DFT results

isolated slab with 6 metal-atom layers built from bulk ferroelectric Pca21 Hf₀.₅Zr₀.₅O₂ in the (010) orientation, polar axis c, Hf and Zr in alternate planes, 2×1 cell, bare, doped with 1 Ge for Hf per 53 Å² cell, dopants in the second cation layer by r2SCAN+rVV10 (remark: not checked against measurements) => mean effective coordination number (ECoN) of Ge 4.9, mean Ge–ligand bond length 1.818 Å, ⟨q_Bader⟩ of Ge 2.49 e, mean change of the bond vectors well away from the dopants 0.03 Å
ordered ZnSe₀.₂₅S₀.₇₅ (space group P4̄3m, #215), molybdenum interstitial defect (Moᵢ), an ordered alloy by DD-RSH-CAM (remark: a lower state may be missing; a charge may not be stable; this method missed its lab check) => lowest stable defect charge state -1 e
4H-SiC, substitutional platinum on the silicon site (Pt(Si)), 4H polytype, charge -1, spin 3/2, on the hexagonal site of Si, about C3v symmetry by r2SCAN on HSE06 geometries => total spin population on the C atoms 1.58 electrons, total spin population on the Pt atoms 1.01 electrons, total spin population on the Si atoms 0.41 electrons
InP (space group F4̄3m, #216), Mn_In at the In core of the perfect 60° dislocation, Burgers vector 1/2⟨110⟩, line along ⟨110⟩, glide plane (111), core structure: glide set, with a 5/7 ring and a single period, one defect per 16.7 Å of line by HSE06 on r2SCAN geometries (remark: the same calculation in r2SCAN missed its lab check in Si; includes the potential of a charged line, which depends on the cell) => Eb to the dislocation (Eb > 0 attractive), EF − E_VBM = 0.24 eV 0.38 eV, Eb to the dislocation (Eb > 0 attractive), EF − E_VBM = 1.2 eV 0.34 eV
CH₃CH₂I* dissociation to C₂H₅* + I* on CO/Rh(111) with 9.9 CO species/nm², 1.01 nm² cell by rev-vdW-DF2 => C-I bond length in the transition state (breaking bond) 3.04 Å, imaginary frequency of the transition state (magnitude, rigid slab) 47 cm⁻¹, net QTAIM charge on the adsorbate in the transition state 0.48 e, E_ZPE(TS) − E_ZPE(IS) -0.06 eV
(1̄11) facet of HfF₄, reaction Hf(C2H5)3* + F* → Hf vacancy + HfF(C2H5)3(g) at a top Hf atom (originally bonded to 6 F), 1.78 nm² cell by RPBE//r2SCAN+rVV10 (remark: not checked against measurements) => desorption energy (E_des) of the etch product 0.13 eV
the aqueous cleavage of the Si-N bond of Si(OH)-NH at a corner of the cage Si4(NH)6, whose other corners bear H (a cluster model of silicon nitride) by F⁻, 3 further explicit waters, etchant at 1 mol/L, associative path by ωB97M-V/C-PCM//B3LYP-D4 (remark: this method missed its lab check; the change with temperature is unreliable; ωB97M-V's Si-N barriers are far below those from measured etch rates) => log10 of the pseudo-first-order Eyring rate constant per bond in s⁻¹ at 80 °C and 1 mol/L etchant 2.7
the aqueous cleavage of the Hf-O bond of Hf(OH)3-OY(OH)2(H2O) (a cluster model of doped or mixed HfO2) by HF with H3O⁺, 3 further explicit waters, etchant at 1 mol/L, its parts already together, a path on which the metal first binds the new group by ωB97M-V/C-PCM//B3LYP-D4 (remark: this method missed its lab check; the metal has fewer neighbors than in many solids, so may react far more easily than its film; the metal may hold too few waters; ωB97M-V's barriers on metals are below measured ones; forms with a further bridge, which can be much lower, were left out) => overall free-energy barrier ΔG‡ (25 °C, largest climb from the reactants or any earlier minimum) 55.7 kJ/mol, log10 of the pseudo-first-order Eyring rate constant per bond in s⁻¹ at 25 °C and 1 mol/L preassociated etchant 3.0
bare Al(111), ordered monolayer of the phosphonic acid C18H39O3P (R-PO(OH)2 → RPO3H* + ½ H2, R = octadecyl), 4.84 molecules per nm², 1 per cell by r2SCAN+rVV10 on rev-vdW-DF2 geometries (remark: not checked against measurements) => φ (uncoated substrate) 4.21 eV
gaseous Ge(Me-amd)2, name: bis(N,N'-dimethylacetamidinato)germanium by ωB97M-V//ωB97X-D3(BJ) (remark: not checked against measurements; the ion is at best metastable) => EA_ad (rearranged anion structure) -0.84 eV, vertical detachment energy of the isomerized anion 0.45 eV
elementary step HI* → H* + I* on Br/Mo(110) (Br precoverage 6.2 nm⁻²), 1.12 nm² cell by rev-vdW-DF2 (remark: not checked against measurements) => reaction energy with each species adsorbed separately -2.21 eV
amorphous In-Ga-Zn oxide (In:Ga:Zn = 2:1:3), O atom (bonded to 1 In, 1 Ga and 1 Zn at 1.87 to 2.12 Å), defect-free, quenched sample 4 by HSE06 on r2SCAN geometries (remark: such values missed their lab check; a learned potential made the glass) => NQCC C_Q for ¹⁷O 5.98 MHz
monoclinic ZrO₂, pair made of an oxygen-site vacancy and substitutional niobium on the zirconium site (V(O)–Nb(Zr)), charge -1, spin 1, on the O site with 4 Zr at a mean 2.21 Å, about C1 symmetry, nucleus: O with 3 Zr at 2.05 to 2.15 Å, 3.58 Å from the atom with the most spin by DD-PBE0 on HSE06 geometries => isotropic ¹⁷O hyperfine constant A_iso -2.82 MHz, ¹⁷O anisotropic HFCC A_aniso (A∥ = A_iso + 2A_aniso) -1.38 MHz, ¹⁷O quadrupole coupling constant -0.70 MHz, local spin population from Voronoi analysis 0.029 electrons
diamond cubic Si (space group Fd3̄m, #227), pair made of a carbon interstitial defect and substitutional tin (Cᵢ–Sn(Si)), charge -1, Cs symmetry, local vibrational mode: the 2nd highest of 4 found about its light atoms by RPBE at r2SCAN's lattice (remark: the defect has a further local mode, which wasn't calculated) => vibrational wavenumber in the harmonic approximation using a cell with 64 sites and a single k point 826 cm⁻¹
third intermediate in the aqueous cleavage of the Si-N bond of SiF-NH at a corner of the cage Si4(NH)6, whose other corners bear H (a cluster model of silicon nitride) by F⁻, 3 further explicit waters, etchant at 1 mol/L, associative path; at this point: adduct by ωB97M-V/SMD//B3LYP-D4 => Si(central)–N(leaving) Wiberg index 0.41, IAO charge on the central Si atom 1.85 e, IAO charge on the leaving N -0.98 e
the second intermediate in the aqueous cleavage of the Si-N bond of Si(NH2)2(OH)-NHSiH3 (a cluster model of silicon nitride) by water, 2 further explicit waters, in pure water, associative path; at this point: adduct by ωB97M-V/SMD//B3LYP-D4 => Si(central)–N(leaving) Wiberg index 0.41, IAO charge on the central Si atom 1.78 e, IAO charge on the leaving N -0.96 e
Ni(CO)₄ adsorbed on Ni-precovered (15.6 nm⁻²) Si-terminated NiSi₂(111), 1.15 nm² cell by rev-vdW-DF2 (remark: this method missed its lab check on clean surfaces; an adsorbed state may be short-lived; it may split as it lands) => chemisorption or physisorption energy (negative if bound) -1.14 eV
GaN(0001) at θ(Cl) = 0.75 ML with respect to top-layer Ga, etch step *GaCl2 + *N + HF(g) + H2O(g) → *GaCl2-F + *N-H + H2O(g), where F is shared with Ga (HF splitting its H-F bond over GaCl2 and N, with H2O as the proton's relay), 1.05 nm² cell by RPBE//r2SCAN+rVV10 (remark: not checked against measurements; other bonds change too; the polar slab has an unscreened field) => combined adsorption energy of the two reactant molecules before reaction (negative = exothermic) -0.09 eV
c-BN, Er-on-B substitution by r2SCAN meta-GGA => shortest Er–N bond length, q = +1 1.95 Å, Er displacement from the ideal lattice site, charge state +1 0.16 Å, shortest Er–N bond length, q = 0 1.95 Å, Er displacement from the ideal lattice site, charge state 0 0.03 Å
wurtzite ZnO, substitutional vanadium on the zinc site, net spin 1 μB at charge +2 and 2 μB at charge +1 by HISS (remark: such values missed their lab check) => Eem for electron capture at q = +2 (vertical, if radiative) 0.66 eV, E_opt (vertical), electron photoionization to the conduction band from charge +1 3.23 eV, vertical PL energy, valence band hole captured by the defect at q = +1 0.23 eV, vertical photoionization energy for hole emission from charge state +2 2.80 eV
neutral complex [MoO(SO₄)(OH)(H₂O)₃] in water, octahedral, doublet, ligand bound by 1 sulfuryl O; ligand, in any protonation state: sulfate by B3LYP-D4/C-PCM with 12 explicit outer waters => mean Mo–O distance to the ligand's sulphuryl O 2.031 Å, mean Mo–O(oxido) bond length 1.677 Å, mean Mo–O(hydroxido) bond length 1.916 Å, average Mo–Ow bond distance 2.186 Å, number of H-bonds donated by the solute to the outer waters 5, number of solute–outer water hydrogen bonds with the solute as acceptor 5
solution-phase equilibrium [La(C₅H₇O₂)(H₂O)₇]²⁺ ⇌ [La(C₅H₇O₂)(OH)(H₂O)₄]⁺ + H⁺ + 2 H₂O (solvent: water), ligand, in any protonation state: acetylacetonate by r2SCAN-D4/SMD//B3LYP-D4 with no outer waters and a literature proton hydration energy (remark: the same calculation in ωB97M-V/SMD missed its lab check; the method's mean absolute error on like measurements is 4.0 log units) => acidity constant pK_a at 25 °C 13.3
a-GaZnO (Ga:Zn = 5:1), O atom (bonded to 2 Ga and 1 Zn; 3.90 Å from the defect) at interstitial H (charge -1; as a hydroxyl; nearest metals Ga at 2.3 Å, Zn at 2.4 Å, Ga at 2.6 Å, Ga at 3.1 Å and Zn at 3.2 Å) by LAK on r2SCAN geometries (remark: such values missed their lab check; a learned potential made the glass; metals trap two of the electrons) => NQCC C_Q for ¹⁷O 5.02 MHz
fluorinated α-Al2O3(0001), with 15.3 bridging F per nm², then modified (O replaced by 2 F: 0.7 per nm²), recoil ejection of F from the surface, kick along the outward normal to the F atom, which has 1 F-Al bond to the surface and is outermost, 1.37 nm² cell at 0 K by RPBE on r2SCAN geometries (remark: not checked against measurements) => E_removal (neutral F to infinite separation, unrelaxed) 6.80 eV
m-HfO₂, pair made of substitutional silicon on the hafnium site and substitutional carbon on the oxygen site (Si(Hf)–C(O)), on the O site with 4 Hf neighbours at a mean 2.20 Å, net spin 1 μB at charge +1 and 0 μB at charge 0 by DD-r2SCAN (remark: it has rearranged away from the named sites; one charge is never the lowest (negative U)) => ε(+/0) − Ev 4.13 eV, Ec − ε(+/0) 2.45 eV
Mo-site B in amorphous MoN, mean over sites by PBEsol on r2SCAN geometries (remark: not checked against measurements; a learned potential made the glass; the glass settled further at some sites) => E_sub (vs. bulk B and bulk Mo) 1.11 eV
Ge3≡Ge• dangling bond near the GeO₂/Ge(001) interface, 0.9 Å into the Ge from interface 1, total charge 0, reaction: among the atoms of Ge• + NH3, a step that breaks Ge-Ge and N-H and forms Ge-H and Ge-N by HSE06 hybrid DFT (remark: one path at one site in one model; a more direct path may be much lower; an end point may not be fully relaxed; may include a change elsewhere in the stack; more than one step, with one saddle converged; not checked against measurements) => activation barrier in the forward direction 2.38 eV
tetragonal SrTiO₃, pair made of a hydrogen interstitial defect and substitutional aluminum on the titanium site (Hᵢ–Al(Ti)), charge +1, spin 1/2, about C1 symmetry, nucleus: Sr with 1 H at 2.44 Å and 11 O at 2.54 to 2.87 Å, 2.85 Å from the atom with the most spin by r2SCAN on HSE06 geometries (remark: some of the distortion may be the host's own; the sign means little, as η is near 1) => CQ(⁸⁷Sr) 13.5 MHz
AlAs(110), otherwise clean, reaction Cl* + H* → HCl(g) (recombinative desorption) at two bonded surface atoms (Al-Cl and As-H), 1.36 nm² cell by RPBE//r2SCAN+rVV10 (remark: not checked against measurements) => ΔE_rxn (to separated products) 1.25 eV, surface reaction energy before desorption of the gaseous product 1.26 eV, energy change on desorption of the product molecule (adsorbed → gas) -0.01 eV
3.12 cat.% Sr-doped tetragonal ZrO₂ (P42/nmc) with 1.56% compensating plus 3.12% uncompensated vacancies on the O sites, stress-free, one quasi-random Zr31SrO61 cell by DFT (PBEsol) (remark: not checked against measurements; the tetragonal cell is distorted, and is tetragonal only on average; the atoms moved further after the cell was relaxed, which leaves some stress) => orientationally averaged ε∞ 6.04
Al-on-Si substitution at the tetragonal-MoSi₂(110)/Ru(0001) coincidence interface, one solute atom per 1.24 nm², matched at 7:19 surface cells, rotated by 4.2°, Ru strained by 1.6% and 1.3% by DFT (PBEsol) (remark: not checked against measurements; an idealized interface, with no sites tried inside the Ru) => minimum segregation energy over all sites, relative to a substitutional site in bulk MoSi₂ (negative if bound) -0.12 eV
aqueous-phase silicon–carbon bond oxidation of Si(OH)F₂-CH₃ (a model cluster for a low-dielectric-constant organosilicate) with H₂SO₅ as the oxidant, 3 further explicit waters, etchant at 1 mol/L, its parts already together, multistep oxidation by r2SCAN-D4/SMD//B3LYP-D4 (remark: this method missed its lab check) => ΔG(separated reactants → reactant complex) at 25 °C 14.5 kJ/mol, relative Gibbs free energy of TS1 (Si-O bond forming and 2 H transfers, 25 °C, separated reactants set to zero) 49.4 kJ/mol, ΔG(INT) vs. separated reactants (adduct, 25 °C) 48.9 kJ/mol, Gibbs energy of the second transition state relative to the separated reactants (C-O forms, Si-C breaks, O-O breaks and 2 H transfers, 25 °C) 80.2 kJ/mol, G_rel of the product complex (25 °C, reference: infinitely separated reactants) -311.8 kJ/mol